tetragonal Pb2SnS2Se [I4/mmm, no. 139] by GGA-PBEsol → a 4.178 Å, c-axis lattice parameter 17.75 Å, density 7.248 g/cm³, average nearest-neighbor distance ⟨d_NN⟩ 2.921 Å, shortest center-to-vertex distance in the S coordination polyhedron 2.886 Å, distance from S to its farthest first-shell neighbor 2.970 Å